DFT results

r2SCAN+rVV10 gives amorphous Hf85Ta10Al5 oxide (remark: a learned potential made the glass) a dens. of 8.997 g/cm^3, a Young's modulus of 142 GPa, an average cation coordination number of 6.25, an average distance between bonded atoms of 2.080 Å and a formation energy per atom of -3.61 eV/atom.